First-principles data

| Compound | Space group | Case | Method | Remark | Result |
|---|---|---|---|---|---|
| GaKTe₂ | #140 | - | PET-OMAD-S (machine-learned potential) | without LO-TO splitting | highest Γ-point phonon frequency 216 cm⁻¹ |
| ordered AgGaS₁.₅Te₀.₅ | #156 | - | HLE17 | - | density of states N(E) averaged over approximately EF ± 0.2 eV 0.294 states/eV per atom |
| SnInAg₆ | #187 | - | DFT-PBEsol | - | calculated band gap 0.0 eV |
| NaHSe | #166 | - | mTASK | - | calculated band gap 5.1 eV |
| Mo₃Nb₂Si | #65 | - | WC | doubtful: it includes the strain energy of another functional's geometry | heat of formation -0.2 eV/atom |
| SnPb | #166 | -3% [11̄00] uniaxial strain, lateral dimensions fixed | DFT (r2SCAN) | without LO-TO splitting | highest Γ-point phonon frequency 167 cm⁻¹ |
| KSeO₂H | #11 | - | hybrid DFT (HSE06) | - | elastic Debye temperature θD 204.9 K |
| Al₃Ru₄Ge | #47 | - | SCAN+rVV10 | - | heat of formation -0.8 eV/atom |
| ScInAl2N4 | P2/m | +2% biaxial strain in the (001) plane | hybrid DFT (HSE06) | - | calculated band gap 3.1 eV |
| Ca2O2Cl3 | C2/m | - | SevenNet-l3i5 (machine-learned potential) | - | heat of formation -1.9 eV/atom |
| Sn₂InAu | #123 | - | hybrid DFT (HSE06) | doubtful | density of states N(E) averaged over approximately EF ± 0.2 eV 0.395 states/eV per atom; average vF 10.45 10⁵ m/s |
| γ-MgH₂ | #60 | initially orthorhombic Pca2_1 | DFT (r2SCAN) | doubtful | average linear thermal expansion coefficient at room temperature 6.672 10⁻⁶/K; Grüneisen constant γ at room temperature 0.544 |
| ordered CuIn₀.₅Ga₀.₅Se₂ | #82 | - | PET-OMAD-S (machine-learned potential) | - | elastic stiffness c44 33.18 GPa; Poisson's ratio (Voigt–Reuss–Hill average) 0.337; vL (polycrystal) 4.049 km/s; vt (polycrystal) 2.007 km/s; elastic Debye temperature θD 236.6 K |
| ordered AlP₀.₇₅As₀.₂₅ | #25 | - | AK13 | - | calculated minimum vertical band gap 2.801 eV |
| Cu₃AuCa₂ | #8 | lattice parameters set to Ca₂AuZn₃ values | DFT (r2SCAN) | - | e-ph coupling constant 0.264; mean free path of electrons at room temperature 12.96 nm |
| Sc2In3AlN6 | Cmmm | - | DFT-PBEsol | - | me* 0.15 m_e |
| HgZrSc₄ | #123 | - | MACE-MPA-0 (machine-learned potential) | - | V/N 24 Å3/atom |
| NaLaYAg | P4mm | - | DFT (r2SCAN) | doubtful | resistivity ρ at 300 K 223 μΩ·cm |
| GaCuNiLa | #160 | uniaxial [11̄00] strain of +1.5% | HSE03 | - | density of states N(E) averaged over approximately EF ± 0.2 eV 0.633 states/eV per atom; average vF 4.312 10⁵ m/s; E_strained − E_unstrained 1.091 meV per atom; uniaxial stress σ (positive in tension) 1.280 GPa |
| TiNaSe₂ | #119 | - | hybrid DFT (HSE06) | - | magnetic moment per atom 0.2 μ_B/atom |
| Sc₂S | #139 | - | rMS-RPBEl | - | density of states N(E) averaged over approximately EF ± 0.2 eV 0.723 states/eV per atom |
| ordered KBr₀.₂₅Cl₀.₇₅ | #44 | - | DFT (r2SCAN) | - | average distance d_avg from Br to the 5 nearest atoms 3.195 Å |
| PtZn2Ga | P4/mmm | - | DFT (r2SCAN) | - | density of states N(E) averaged over approximately EF ± 0.2 eV 0.224 states/eV per atom; directionally averaged bare plasma frequency 6.750 eV; in-plane Drude plasma frequency 6.662 eV; Drude plasma frequency for light polarized along c 6.922 eV; (ρλ)_avg over directions 11.53 10⁻¹⁶ Ω m²; in-plane ρ0 × λ (⊥ c) 11.72 10⁻¹⁶ Ω m² |
| Al₂NiCo | #8 | - | MACE-MPA-0 (machine-learned potential) | without LO-TO splitting | highest Γ-point phonon frequency 348 cm⁻¹ |